Calculated properties

1. deposition of rhodium on Rh(211) by thermal ALD cycles of Rh(CF3COCHCOCF3)(CO)2/O3, doses: 10 Pa for 2 s then 100 Pa for 10 s, with 5 s purges, hfac: hexafluoroacetylacetonate: a mean-field microkinetic model on r²SCAN+rVV10//rev-vdW-DF2 (worse than guessing on published processes) (remark: this model missed its lab check; every site acts as a step edge in the model; the precursor already loosens a ligand as it lands; the model has no sink for the precursor's carbon, so any that stays limits growth; crowding rests on a rough rule; saturation is unsure, as dense layers rebuild the surface; the slab's lower magnetic state isn't used; no growth of Rh, with solid Rh2O3 favoured; that may be false, as this functional puts deposition too far uphill) net Rh growth per cycle at 400 °C 0.00 atoms/nm²